{"formula": "otherwise adsorbate-free Si(001)-(2×1) slab containing rebonded SB steps", "case": "reaction BH2* → BH* + H* (decomposition of an adsorbed fragment; the group's H moves to a surface Si atom that is three or more bonds from its site, and its B atom bonds to a surface Si atom that is two bonds from its site) at two neighbouring rebonded atoms at a step's foot (Si-BH2 and Si-H), 4.73 nm² simulation cell", "xc": "r²SCAN+rVV10", "remark": "not checked against measurements; a bare dimer is flat rather than buckled in some state; its electronic state is in doubt; the steps were kept buckled, though a level form with spins is lower in some methods; the surface rearranged as it relaxed", "reaction energy (negative = exothermic) [eV]": -0.87}
{"formula": "Cl loss from adsorbed RhCl2 to give RhCl* and Cl* on the Al/Rh termination of RhAl(110) after preadsorption of 4.9 I atoms nm⁻²", "case": "periodic surface cell of 1.01 square nanometres", "xc": "RPBE//rev-vdW-DF2", "remark": "this method puts whole depositions too far uphill", "reaction energy E_rxn, non-interacting separate adsorbates [eV]": -0.44}
{"formula": "fluorinated wurtzite ZnO(0001), with 5.6 bridging F per nm²", "case": "etch step *ZnF2 + *O + HF(g) + H2O(g) → *ZnF2-F + *O-H + H2O(g), where F is shared with Zn and Zn (HF splitting its H-F bond over ZnF2 and O, with H2O as the proton's relay), in-plane supercell area: 1.08 nm2", "xc": "RPBE//r²SCAN+rVV10", "remark": "not checked against measurements; other bonds change too; the polar slab has an unscreened field; the product isn't quite the equation's", "reaction energy from the separated reactants to the separated products [eV]": -0.19, "final-state energy before desorption, relative to the separated reactants [eV]": -0.76, "product desorption energy [eV]": 0.56}
{"formula": "loss of one H atom from adsorbed H2O2 to the Mo(110) surface, leaving OOH* and H*, at a N(CH3)2 precoverage of 4.5 per nm²", "case": "periodic surface cell of 1.12 square nanometres", "xc": "optB88-vdW//rev-vdW-DF2", "remark": "not checked against measurements", "reaction energy E_rxn, non-interacting separate adsorbates [eV]": -0.23}
{"formula": "surface reaction CH3CH(CH3)NC(CH3)N* → CH3CH(CH3)NCCH3* + N* over θ-CuAl2(101) (Al/Cu termination)", "xc": "RPBE//rev-vdW-DF2", "remark": "not checked against measurements; the surface itself rearranges", "reaction energy E_rxn, non-interacting separate adsorbates [eV]": 0.29}
{"formula": "reaction Ru(Me-amd)2(CO)2* → Ru(CH3NC(CH3)NCH2)(Me-amd)(CO)2* + H* on Ru/Si-terminated CsCl-type RuSi(110)", "case": "Me-amd: N,N'-dimethylacetamidinate", "xc": "r²SCAN+rVV10//rev-vdW-DF2", "remark": "this method puts whole depositions too far uphill", "reaction energy E_rxn, non-interacting separate adsorbates [eV]": -1.49}
{"formula": "the reaction cyclo[C(CO)CHCHCHCH]* → cyclo[CCHCHCHCH]* + CO* on Ir(100)", "xc": "rev-vdW-DF2", "remark": "not checked against measurements", "reaction energy E_rxn, non-interacting separate adsorbates [eV]": -0.50}
{"formula": "reaction HfHCpCl* → HfCpCl* + H* on Hf/N-terminated HfN(100)", "xc": "RPBE//rev-vdW-DF2", "remark": "this method puts whole depositions too far uphill", "reaction energy E_rxn, non-interacting separate adsorbates [eV]": 0.52}
{"formula": "reaction Cu(dmap)2* + H* → Cu(dmap)* + Hdmap* on Al/Cu-terminated η2-CuAl(001) (axes b < c < a)", "case": "Hdmap: 1-dimethylamino-2-propanol, dmap: 1-dimethylamino-2-propoxide", "xc": "rev-vdW-DF2", "remark": "this method puts whole depositions too far uphill", "reaction energy E_rxn, non-interacting separate adsorbates [eV]": 0.37}
{"formula": "F loss from SiF2CH3* to give SiFCH3* and F* on the Si-terminated (210) facet of HfSi (axis convention b < c < a)", "xc": "RPBE//rev-vdW-DF2", "remark": "not checked against measurements", "reaction energy E_rxn, non-interacting separate adsorbates [eV]": -0.28}
{"formula": "amorphous-phase HfAl2O5", "case": "reaction Hf-O + NH3 → Hf-NH2 + H-O of one molecule with one Hf-O bond, 3-bond average, typical sites", "xc": "r²SCAN on r²SCAN+rVV10 geometries", "remark": "the same calculation in r2SCAN+rVV10 missed its lab check on reaction energies; a learned potential made the glass; the search is unsure in glasses with a metal; at some sites the attacked bond doesn't fully break", "ΔEr with respect to the isolated gas molecule and the empty glass host (exothermic if < 0) [eV]": 2.08}
{"formula": "HCl* → Cl* + H* on Ni(111)", "xc": "r²SCAN+rVV10//rev-vdW-DF2", "remark": "not checked against measurements", "reaction energy E_rxn, non-interacting separate adsorbates [eV]": -1.96}
{"formula": "C2H4* → 2 CH2* on Al-terminated NiAl(100)", "xc": "rev-vdW-DF2", "remark": "not checked against measurements", "reaction energy E_rxn, non-interacting separate adsorbates [eV]": -0.40}
{"formula": "hydrogen-covered germanium (001) 2×1 surface", "case": "reaction Ge2H6(g) + H* → GeH3* + GeH4(g) (exchange with a surface group; the molecule's Ge atom gives one of its own H atoms to the leaving group, and takes the surface's) at a surface Sn atom next to Ge, 2.56 nm² simulation cell", "xc": "HSE06-D3(BJ)//r²SCAN+rVV10", "remark": "not checked against measurements; the path's product lies well above the lowest", "reaction energy from separated reactants to separated products [eV]": 0.68, "product-complex energy relative to the separated reactants (products adsorbed, not yet desorbed) [eV]": 0.43, "desorption energy of the gaseous product [eV]": 0.25}
{"formula": "SiI3OCH(CH3)2(ads) → SiI2OCH(CH3)2(ads) + I(ads) on Ti5Si3(0001) with mixed Si/Ti termination", "xc": "optB88-vdW//rev-vdW-DF2", "remark": "not checked against measurements; the program warned about an electronic state; an adsorbate has partly split", "reaction energy E_rxn, non-interacting separate adsorbates [eV]": -2.29}
{"formula": "bare GaAs(110)", "case": "etch step ClF3(g) → ClF (on 1 As) + 2 F (each on 1 Ga) (ClF3 breaking its Cl-F bond), 1.35 nm² cell", "xc": "rev-vdW-DF2//r²SCAN+rVV10", "remark": "not checked against measurements; a lower product lies off this path", "energy of reaction (infinitely separated reactants to product) [eV]": -4.00}
{"formula": "m-HfO2(-111) surface with mixed hydroxylation, 2.3 bridging and 2.3 terminal OH per nm²", "case": "reaction O-H* + Mn(EtCp)2 → O-Mn(EtCp)* + EtCpH (first ligand exchange), 1.31 nm² simulation cell", "xc": "HSE06-D3(BJ)//r²SCAN+rVV10", "remark": "not checked against measurements; the gas's spin state is unsure", "reaction energy from separated reactants to separated products [eV]": -1.33, "energy change from the separated reactants to the separated products, at the energetically preferred site found [eV]": -1.47, "product-complex energy relative to the separated reactants (products adsorbed, not yet desorbed) [eV]": -1.93}
{"formula": "reaction SiCl4* → SiCl3* + Cl* on Si-terminated PtSi(011) (axes b < a < c) precovered with 5.1 Cl per nm²", "case": "periodic surface cell of 1.58 square nanometres", "xc": "rev-vdW-DF2", "remark": "not checked against measurements; the surface itself rearranges; the layer rearranges into a higher form than its reference, and a lower one may exist", "reaction energy E_rxn, non-interacting separate adsorbates [eV]": 1.21}
{"formula": "loss of one H atom from adsorbed HCOOH to the Rh(100) surface, leaving COOH* and H*", "xc": "rev-vdW-DF2", "remark": "not checked against measurements", "reaction energy E_rxn, non-interacting separate adsorbates [eV]": -0.78}
{"formula": "hydroxylated bixbyite In2O3(111), with 3.4 bridging OH per nm²", "case": "reaction O-H* + GaCl3 → O-GaCl2* + HCl (first ligand exchange), 1.78 nm² cell", "xc": "ωB97M-V//r²SCAN+rVV10", "remark": "not checked against measurements; other bonds change too", "reaction energy from separated reactants to separated products [eV]": -1.10, "product-complex energy relative to the separated reactants (products adsorbed, not yet desorbed) [eV]": -1.25, "desorption energy of the gaseous product [eV]": 0.15}
{"formula": "SiOₓ glass (x = 1.5, simulated as Si44O66)", "case": "reaction Si-Si + HCl → Si-Cl + H-Si of one molecule with one Si-Si bond, one bond selected for low TS energy, r = 2.38 Å, CN(attacked Si) = 3 O + 1 Si, CN(leaving Si) = 2 O + 2 Si, angles to the bond at the leaving atom 108°, 108° and 115°", "xc": "r²SCAN+rVV10", "remark": "this method missed its lab check on reaction energies; the glass is a bond-switching model", "ΔEr with respect to the isolated gas molecule and the empty glass host (exothermic if < 0) [eV]": -0.90}
{"formula": "reaction Ru(CH2CHCHCH2)(PhEt)* + O* → Ru(PhEt)* + CH2CHCHCH2O* on Ru(10-11)", "case": "PhEt: ethylbenzene", "xc": "r²SCAN+rVV10//rev-vdW-DF2", "remark": "this method puts whole depositions too far uphill; an adsorbate's ring lies on the surface, and has nearly left its metal", "reaction energy E_rxn, non-interacting separate adsorbates [eV]": 0.78}
{"formula": "reaction Al(CH3)2Cl2* + RuCl3* → Ru(CH3)Cl3* + Al(CH3)Cl2* on the Al/Ru-terminated RuAl(110) surface", "xc": "optB88-vdW//rev-vdW-DF2", "remark": "this method puts whole depositions too far uphill; a bond is so stretched that an adsorbate may be little more than its pieces", "reaction energy E_rxn, non-interacting separate adsorbates [eV]": -1.02}
{"formula": "amorphous Si3N4 with 4.3 NH2 and 4.3 NH per nm²", "case": "reaction NH2* + H2O2 → OOH* + NH3 (surface group's replacement), computational cell spanning 1.16 nm^2", "xc": "r²SCAN+rVV10", "remark": "not checked against measurements; its edge-sharing tetrahedra may be unusually reactive; one patch of a glass that a learned potential made", "reaction energy from separated reactants to separated products [eV]": -0.52, "reaction energy ΔE from non-interacting reactants to adsorbed products, desorption not included [eV]": -0.85, "desorption energy of the gas-phase product [eV]": 0.34}